Computed values

1. alpha-quartz silica (P3₂21), Os on the Si site (Os_Si), charge +1, spin 1/2, about C2 symmetry, nucleus: O with 1 Si at 1.67 Å and 1 Os at 1.80 Å, 1.8 Å from the atom with the most spin, mean of 2 alike: hybrid DFT (HSE06) net p spin on the atom (in its PAW sphere) 0.057 electrons
2. formation of B(NH₂)₃ and BF(OH)(NH₂) from HF and B(NH₂)₂(NHB(OH)(NH₂)) in an aqueous medium, 1 mol dm⁻³ in pure water, undissociated forms, no explicit solvent: ωB97M-V/SMD//B3LYP-D4 (remark: ωB97M-V favors borates' fluorination far too much, to judge by measurements; the continuum hydrates HF too weakly) Gibbs energy of reaction at 25 °C -59.9 kJ/mol, electronic energy of reaction -44.8 kJ/mol
3. β-Si3N4(0001) with 6.0 NH2 and 6.0 NH per nm², etch step (*N)2(*NH)Si(NH2) + HCl(g) → (*N)(*NH)SiCl(NH2) + *NH (HCl breaking the Si-N back bond (to *N)), 1.50 nm² cell: r2SCAN+rVV10 zero-point correction to the reaction energy (from the separated reactants to the product) 0.14 eV
4. gaseous InMe(OiPr), name: isopropoxo(methyl)indium: PBE0-D3(BJ)//ωB97X-D3(BJ) (remark: not checked against measurements) vertical ionization energy 7.25 eV, adiabatic ionization energy 6.35 eV, vertical electron affinity 1.21 eV, adiabatic electron affinity 1.67 eV, anion vertical detachment energy 2.00 eV
5. gas-phase reaction HfCpCl3 + Si(OH)2(OSiH3)2 → Hf(OSi(OH)(OSiH3)2)CpCl2 + HCl, second reactant: a molecular model of a geminal silanol; surface modeled: silica: ωB97X-D3(BJ) Hf-Cl distance (reacting bond in the first reactant) 2.35 Å, Hf-Cl Mayer bond order (reacting bond in the first reactant) 1.10, Hirshfeld charge on the Hf in the first reactant 0.56 e, H-O distance (reacting bond in the second reactant) 0.96 Å, H-O Mayer bond order (reacting bond in the second reactant) 0.93
6. gas-phase proton-transfer reaction SiH₃N(CH₃)₂ + HCl → SiH₃Cl + HN(CH₃)₂: transition-state theory with Eckart tunneling on r2SCAN-D4//ωB97X-D3(BJ) (remark: the same calculation in ωB97M-V missed its lab check on rates; overstated, as the saddle lies below the reactants) log10 of the rate constant in cm³ molecule⁻¹ s⁻¹ (100 °C, high-pressure limit) -10.0, log10 of the rate constant in cm³ molecule⁻¹ s⁻¹ (200 °C, high-pressure limit) -10.7, log10 of the rate constant in cm³ molecule⁻¹ s⁻¹ (300 °C, high-pressure limit) -11.2, log10 of the rate constant in cm³ molecule⁻¹ s⁻¹ (400 °C, high-pressure limit) -11.6
7. a free-standing (101) film of 8 cation layers cut from polar orthorhombic (Pca21) HfO2, polar axis c, in-plane lattice relaxed, with areas as cut, bare, faces named by its polarization as cut: r2SCAN+rVV10 (remark: not checked against measurements; the film left that phase as it relaxed, and what it became depends on the search) effective coordination number in cation layer 7 (counted from the polarization's positive face) 6.9, effective coordination number in cation layer 8 (counted from the polarization's positive face) 5.1
8. InGaZnO₄ in the amorphous state, O atom (bonded to 1 In and 3 Zn; 3.26 Å from the defect) at interstitial H (charge +1; as a hydroxyl; nearest metals Ga at 2.4 Å, Zn at 2.5 Å, Zn at 2.7 Å, Zn at 2.8 Å and Ga at 3.0 Å): DFT (r2SCAN) (remark: such values missed their lab check; a learned potential made the glass) quadrupole coupling C_Q of ¹⁷O 1.73 MHz, field-gradient asymmetry η 0.80
9. prereaction complex for gas-phase formation of BCl₂OOH and HCl from BCl₃ and H₂O₂ by protonolysis, total electron spin 0: ωB97M-V//ωB97X-D3(BJ) (remark: not checked against measurements) enthalpy at 298 K relative to the separated reactants -30.6 kJ/mol
10. 4H-SiC (P63mc), interstitial W, with the pure elements as reservoirs: rev-vdW-DF2 with HSE06 band edges (remark: a lower state may be missing; not checked against measurements) formation energy with Fermi level in mid gap 9.70 eV, most stable charge with Fermi level in mid gap 1 e
11. magnesium- and tantalum-codoped wurtzite AlN, with 25% and 12.5% of cation sites occupied, respectively, uniform switching path through layered-hexagonal, (0001) film, ε_biax = +2%, one quasirandom Al₃₀Mg₁₂Ta₆N₄₈ cell: r2SCAN+rVV10 mean travel of the anions relative to the cations 1.026 Å, effective charge of an anion over its travel -3.09 e
12. the aqueous conversion of [Fe(C6H4O2)(H2O)4] (octahedral, quintet, ligand bound by 2 phenolic O) to [Fe(C6H5O2)(OH)(H2O)2] (trigonal bipyramidal, quintet, ligand bound by 1 phenolic O and 1 phenolic OH, protonated at coordinated phenolic O), balanced by liquid water; ligand, in any protonation state: catecholate: ωB97M-V/SMD//B3LYP-D4 with no outer waters (remark: not checked against measurements) standard Gibbs energy change at 25 °C 5.4 kJ/mol